| compound | symmetry | method | formation energy per atom [eV/atom] |
|---|---|---|---|
| Al<sub>3</sub>BaLiN<sub>4</sub> | I4/m | r2SCAN | -1.3 |
| AlTe | R-3m | vdW-DF-cx | -0.3 |
| Ir<sub>12</sub>K<sub>5</sub>Pa<sub>4</sub>Si<sub>12</sub> | Cmmm | r²SCAN+rVV10 | -0.8 |
| Cu<sub>24</sub>O<sub>32</sub>PdSr<sub>7</sub> | Cmm2 | r²SCAN+U | -1.3 |
| C<sub>7</sub>Pb<sub>3</sub>Zr<sub>8</sub> | P-6m2 | r2SCAN | -0.8 |
| GdB2 | P6/mmm | r2SCAN | -0.5 |
| SeSn<sub>4</sub>Sr<sub>3</sub> | I4/mcm | r²SCAN+rVV10 | -1.1 |
| CuGeLaO | P4/nmm | r2SCAN | -1.7 |